First-principles data

Within DFT-PBEsol, P substituting for Si (site 2 of 2) in TaSi4C5 (Imm2) (12.5% P) is found to have a density of electronic states g(E) within roughly 0.4 eV on either side of the Fermi level of 0.229 states/eV per atom.

the corundum-type indium oxide (0001) surface (slab thickness = 9.8 Å) was studied in DFT-r2SCAN, where its electron affinity equals 4.90 eV. In experiments on In2O3 (Ia-3), the electron affinity is 4.3 eV.

the chalcopyrite silver indium sulfide (110) surface (I-42d) (slab thickness = 4.2 Å) was studied in PET-OMat-S (machine-learned potential), where its surface energy per unit area equals 0.28 J m-2.

Within PET-OMat-S (machine-learned potential), neutral Pd on the Co site in PdCoFe (Imm2) (27-atom supercell, referenced to the pure elements) is found to have a defect formation enthalpy ΔHf of -0.20 eV.

Within DFT-PBE, a (11-20) film of GaAlN2 (about 8 Å thick, with Sc for the outermost Ga) is found to have an ionisation energy of 4.33 eV.

A two-dimensional crystal of H3OF (Pnma) (2-layer slab) was studied in PBE+D3(BJ), where its electron affinity equals 1.89 eV.

Te substituting for S in Ta5AuS (F-43m) (1 in 4) was studied in LAK, where its density of electronic states g(E) within roughly 0.4 eV on either side of the Fermi level equals 0.478 states/eV per atom.

ordered GeS0.4Te0.6 (Cm) was studied in DFT-PBEsol, where its atomic volume equals 23.3 A^3/atom.

Pt4Sn4S8Te3Se5 (Cm) was studied in PBE+D3(BJ), where its average bond length from Se to its 3 closest atoms equals 2.581 Å and its average bond length from Te to its 3 closest atoms equals 2.791 Å.

Se substituting for Cl in CdCl2-type NiCl2 (R-3m) (under -2% of biaxial strain in the (0001) plane, 12.5% Se) was studied in rev-vdW-DF2, where its total magnetization of the cell equals 6.979 μB and its largest local spin magnetic moment μ_spin equals 1.393 μB.

A neutral N vacancy (site 1 of 4) in ScAl5N6 (R3) (24-atom cell, from the pure elements) was studied in PET-OMat-S (machine-learned potential), where its defect formation enthalpy ΔHf equals 4.59 eV.

ordered LaZn0.5Hg0.5 (Fm-3m) was studied in SCAN (remark: doubtful: it includes the strain energy of another functional's geometry), where its formation energy per atom equals -0.52 eV atom⁻¹.

Within DFT (LDA), the AuNi2Ir (110) surface (Pmmm) (slab thickness = 6.5 Å) (remark: doubtful: it includes the strain energy of another functional's geometry) is found to have a surface energy per unit area of 2.44 J m-2.

SnSi5C6 (Pm) was studied in DFT-PBEsol, where its Hill-averaged shear modulus GH equals 158.1 GPa, its aggregate Young's modulus Y (VRH) equals 376.6 GPa, its maximum zone-centre vibrational frequency of the computational cell equals 881.3 cm-1 and its hole eff. mass (directional harmonic avg.) equals 0.553 m_0.

Within DFT-PBE, the NbTaO5 (010) surface (P2_1/m) (slab thickness = 3.9 Å) is found to have a surface energy per unit area of 0.52 J m-2.

Within DFT-PBE, substitutional S on the N site (next to 6 Hf) in ordered Hf0.75Ti0.25N (R-3m) (1 in every 16 substituted) is found to have a substitution energy of 3.07 eV.